Crystal	Symmetry	Case	observed	Functional	Result
rhombohedral LaFeO3	R-3c	-2.4% biaxial strain in the (0001) plane	unstrained LaFeO3 (Pnma): ordered moment = 4.6 μB (for Fe)	AM05	average DOS within approximately ±0.2 eV of the Fermi level 0.615 states/eV per atom; spin polarization ratio near the Fermi energy -58.01 %; highest spin magnetic moment among all atomic sites 2.865 Bohr magnetons
SrPdCuGe2	I-4m2, tetragonal	-	-	HSE06	average DOS within approximately ±0.2 eV of the Fermi level 0.359 states/eV per atom; shear modulus (VRH average) 35.32 GPa; Hill-averaged Young's modulus 92.53 GPa; single-crystal elastic constant C11 143.8 GPa; single-crystal elastic constant C12 30.56 GPa; single-crystal elastic constant C13 64.28 GPa
MoP2	C2/m	at 3 GPa	-	GGA-PBEsol	average DOS within approximately ±0.2 eV of the Fermi level 0.212 states/eV per atom
NaCl-type AlP	-	-	-	rSCAN	average DOS within approximately ±0.2 eV of the Fermi level 0.289 states/eV per atom; average Fermi velocity 6.308 10⁵ m/s